DFT results

- ScSbSe$_2$Te in Cm, no. 8, sheet, 2 ML: HSE06+D3(BJ) (remark: doubtful) ionization potential 4.88 eV
- Hf5MnFe4 in P4/mmm: r2SCAN+rVV10 (remark: doubtful: it includes the strain energy of another functional's geometry) ΔE$_f$ -0.12 eV atom⁻¹
- InSbS in C2/m, Te substituting for S, 1 in 12: PBEsol+D3(BJ) (remark: doubtful: it includes the strain energy of another functional's geometry) ΔE$_{sub}$ 0.81 eV
- H$_2$MnOCl$_2$(100) in Pnma, no. 62, slab thickness = 8.9 Å: PBEsol+U calculated energy band gap 3.98 eV
- CrV$_3$Zr$_2$ in R-3m, no. 166, Ti incorporated on the vanadium sublattice (Ti$_\text{V}$), substituted fraction x = 1/12: r2SCAN ΔE$_{sub}$ 0.26 eV
- 6R-TaSe$_2$, Mg incorporated on the Ta sublattice (MgTa) (site 1 of 2), substituted fraction x = 1/8: r2SCAN+D3(BJ) lattice parameter a 3.508 Å, lattice constant c 37.76 Å, average distance from the impurity site to the 6 nearest atoms 2.607 Å, per-atom volume change ΔV/V$_0$ 2.190 %
- Ga$_2$CuAsSe$_2$ in Cmc2$_1$, no. 36: vdW-DF (remark: doubtful: it includes the strain energy of another functional's geometry) ΔE$_f$ -0.31 eV atom⁻¹
- dreyerite (VBiO$_4$), Re incorporated on the vanadium sublattice (Re$_\text{V}$), substituted fraction x = 1/6: r2SCAN (remark: doubtful) ΔE$_{sub}$ 4.93 eV
- CuTi$_6$Te$_2$(10-10) in P-62m, no. 189, slab thickness = 6.1 Å: r2SCAN+SOC vacuum work function 3.67 eV
- Zr3S in Cmcm, (010) surface, 10.0 Å film: HSE06 vacuum work function 3.88 eV
- Zn$_4$ZrHf(100) in Immm, no. 71, slab thickness = 8.5 Å: r2SCAN mean nearest-neighbour (NN) spacing 2.633 Å, slab thickness between the outermost nuclei 6.630 Å, shortest interatomic contact 2.429 Å
- PtRbCsC$_2$ in P3m1, no. 156, neutral interstitial C (C$_\text{i}$), 30 atoms per supercell, pure elements as reference: r2SCAN+rVV10 (remark: doubtful) E$_f$ 2.84 eV